Calculated properties

a 3-layer stack of BN in Ab Bc Ab stacking (sites lettered from the bottom, anions in capitals) was studied in LDA (remark: not checked against measurements), where its a (constrained to the monolayer lattice constant aML) equals 2.489 Å, its potential step (top vacuum minus bottom vacuum) equals 0.0 mV and its 2D sheet polarization normal to the plane (positive toward the top) equals 0.000 pC/m.